* KNiF4 (space group P-62m, #189): r2SCAN+U net spin moment 0.00 μB per atom
* BaCdGe (space group P6_3/mmc, #194): DFT-PBE net spin moment 0.00 μB per atom
* EuMoN2 (space group R-3m, #166): DFT-PBE net spin moment 1.61 μB per atom
* Hg2SiTe4 (space group I-4, #82): r2SCAN+rVV10 net spin moment 0.00 μB per atom
* chalcopyrite ZnGeP2: r2SCANh net spin moment 0.00 μB per atom
* RbLiHfTe3 (space group P2_1/m, #11): r2SCAN+rVV10 net spin moment 0.00 μB per atom
* Na3GdCl6 (space group R-3): DFT-PBE net spin moment 0.70 μB per atom
* Sb3As (space group R3, #146): r2SCAN+rVV10 net spin moment 0.00 μB per atom
* Ca2AgBiS4 (space group P2_1/m, #11): DFT-r2SCAN net spin moment 0.00 μB per atom
* NaMnF4 (space group P2/c, #13): DFT-r2SCAN (remark: the magnetic order is undecided) net spin moment 0.67 μB per atom
* BaAg2TiSe4 (space group Cc): DFT-r2SCAN net spin moment 0.00 μB per atom
* Na3Ba2Os2O12 (space group Pmm2, #25): DFT-r2SCAN net spin moment 0.00 μB per atom
* MnSe (space group P6_3mc, #186): DFT-r2SCAN net spin moment 0.00 μB per atom
* USb (space group Pm-3m, #221): DFT-r2SCAN net spin moment 1.51 μB per atom
* Ag2B4O7 (space group P-6, #174): r2SCAN+rVV10 net spin moment 0.00 μB per atom
* LiMnO2 (space group P21/c): r2SCAN+U+rVV10 net spin moment 0.00 μB per atom
* BaBeSi2O6 (space group Cc): DFT-r2SCAN net spin moment 0.00 μB per atom
* K2TlClF4 (space group P4/mmm, #123): DFT-r2SCAN net spin moment 0.00 μB per atom
* TbRhSn (space group P-62m, #189): DFT-PBE (remark: 4f moments left out) net spin moment 0.00 μB per atom
* Tl2HfO3 (space group Pnma, #62): DFT-r2SCAN net spin moment 0.00 μB per atom
* K2AuOI (space group Pmma, #51): DFT-r2SCAN net spin moment 0.00 μB per atom
* Cr3O7 (space group Immm, #71): r2SCAN+U (remark: the magnetic order is undecided) net spin moment 0.40 μB per atom
* AlSeCl (space group P2_1/c, #14): r2SCAN+rVV10 net spin moment 0.00 μB per atom
* Fe2TiO4 (space group C2/m, #12): r2SCAN+U net spin moment 0.00 μB per atom [observed: Fe2TiO4 (spinel, Fd-3m): saturation moment per atom 0.0514 μB]